Simulation summary

Ti₃VC₃ in #63 | DFT (LDA) (remark: doubtful: it includes the strain energy of another functional's geometry) | ΔH_f: -0.75 eV/atom
SnGe4 in Cm, In substituting for Sn (site 1 of 2), 1 in 6 | DFT (r2SCAN) | density of states N(E) averaged over approximately E_F ± 0.4 eV: 0.133 states/eV per atom
Rb₄AuICl₂ in #10, neutral V_Au, 32 atoms per supercell, pure elements as reference | hybrid DFT (HSE06) (remark: doubtful: it includes the strain energy of another functional's geometry) | E_form: 0.73 eV
K₂CuVS₄ in #70 | HSEsol | theoretical band gap E_g: 2.26 eV
LuAg₄ (110) in #87, 9.4 Å slab | DFT (PBEsol) | surface energy per unit area: 1.38 J/m^2
Hf₈Au₂SiGeC₄ in #44 | PET-OMat-S (machine-learned potential) | Hill shear modulus: 77.04 GPa | modulus of elasticity (Hill average): 198.2 GPa | maximum zone-centre vibrational frequency of the computational cell: 599.5 1/cm | energy of mixing ΔE_mix (reference states: Hf₄AuGeC₂ and Hf₄AuSiC₂, both in space group P6̄m2): 1.607 meV per atom | ν_H: 0.286 | v_L (polycrystal): 4.508 km s⁻¹
La₃Pt₉ZnB₂ in #164, C_B, 1 out of 4 | DFT (PBEsol) | ΔE_sub: 2.04 eV
Pb₂SeO₄F₂ in #15, N_O (site 1 of 2), 1 out of 16 | DFT (r2SCAN) | total spin magnetic moment of the cell: 1 Bohr magnetons | largest on-site spin moment: 0.655 Bohr magnetons